Calculated properties

| formula | method | remark | result |
|---|---|---|---|
| bilayer Ta₂S | r²SCAN+rVV10 | this method failed a lab check: work of separation | work of adhesion (W_ad) 0.698 J m⁻² |
| strontium oxide (100)/hexagonal gallium nitride (101̄0) stack | r²SCAN+rVV10 with HSE06 band edges | - | VBO (SrO − GaN) -1.24 eV; CBO (SrO − GaN) 0.339 eV |
| SbW/a-SiO₂ interface | DFT-r2SCAN | a learned potential made the glass | effective gate work function φ_m,eff 4.40 eV; metal work function after separation from the dielectric 4.41 eV; unrelaxed W_sep 0.029 J m⁻² |
| Pt on GaSb(001) | r²SCAN with HSE06 band edges | this method failed a lab check: a barrier's change between two contacts on one III–V crystal; this method failed a lab check: a barrier's change between two nitrides or other such compounds on Si or Ge | barrier height Φ_Bn 0.447 eV; barrier height Φ_Bp 0.0903 eV |